DFT results

## IrAl [Pm$\bar{3}$m], Ti-for-Ir substitution ($\mathrm{Ti_{Ir}}$)
r2SCAN + defect scattering theory results
remark: not checked against measurements; may not be converged with the cell's size; spin-orbit coupling would change it; the functionals differ widely
dilute-limit defect resistivity per at.%: 10.9 μΩ cm per at.%

## NiAl (nickel monoaluminide) [Pm$\bar{3}$m], Al-on-Ni antisite defect ($\mathrm{Al_{Ni}}$)
r2SCAN + defect scattering theory results
remark: not checked against measurements
dilute-limit defect resistivity per at.%: 2.86 μΩ cm per at.%

## TaSi$_{2}$ (tantalum disilicide) [P6$_{2}$22], off-center substitutional H at the Si site
r2SCAN + defect scattering theory results
remark: not checked against measurements; another form has nearly the same energy
average residual resistivity per at.% over crystal directions, dilute limit: 36.0 μΩ cm per at.%
dilute-limit defect resistivity per at.% for current along a: 42.9 μΩ cm per at.%
residual resistivity increase per at.% of defects along [001], dilute limit: 22.2 μΩ cm per at.%

## CuAl [C2/m], Ni on Cu's site, the 2a Cu site, cell with β = 125°
LAK + defect scattering theory results
remark: not checked against measurements
average residual resistivity per at.% over crystal directions, dilute limit: 1.06 μΩ cm per at.%

## Ir [Fm-3m], off-center B on Ir's site
RPBE + defect scattering theory results
dilute-limit defect resistivity per at.%: 4.55 μΩ cm per at.%

## Cu (copper) [Fm$\bar{3}$m], S on a lattice site ($\mathrm{S_{Cu}}$)
RPBE + defect scattering theory results
dilute-limit defect resistivity per at.%: 9.19 μΩ cm per at.%

## CoSi$_{2}$ (cobalt disilicide) [Fm$\bar{3}$m], Ru-for-Co substitution ($\mathrm{Ru_{Co}}$)
PBEsol + defect scattering theory results
remark: not checked against measurements
dilute-limit defect resistivity per at.%: 5.72 μΩ cm per at.%

## Au [Fm-3m], Sn on Au's site
RPBE + defect scattering theory results
dilute-limit defect resistivity per at.%: 3.64 μΩ cm per at.%